First-principles data

Crystal  Space group  Functional  me* [m_0]
KNaSmTaO5  P4/nmm  DFT-r2SCAN  0.91
monoclinic VF3·2H2O  #14  r²SCAN+U+rVV10  39.00
monoclinic Tl2CeCu2Se4  #12  r²SCAN+rVV10  28.00
tetragonal Li6NI2Br  #87  DFT-r2SCAN  0.34
orthorhombic BaInF5  #71  DFT-r2SCAN  0.63
monoclinic aluminum phosphate  #5  DFT-r2SCAN  0.59
monoclinic Cs5GaBr6  #12  r²SCAN+rVV10  2.00
orthorhombic CaSi6N8  #44  DFT-r2SCAN  1.40